Computed values

Crystal  Symmetry  Theory  Result
Al2SiO5  Cmcm  MACE-MPA-0 (machine-learned potential)  relative total energy (Pnma phase taken as zero) 97.35 meV atom⁻¹
rhombohedral LaScSb2O6  R3m  DFT-PBE  theoretical direct band gap 3.542 eV